Computed values

When Cr2Tl (I4/mmm) (uniaxial strain ∥ [001]: +1.5%, transverse dimensions constant) is calculated with DFT-r2SCAN (remark: without LO-TO splitting), the ω_max(Γ) is 336 cm^-1.

We ran DFT-PBEsol on Fe5Si3 (P6_3/mcm) and found that its net magnetization is 0.89 Bohr magnetons per atom. Measurements on it find a saturation moment per atom of 0.606 μB (D8_8 (Mn5Si3 type), 0 K).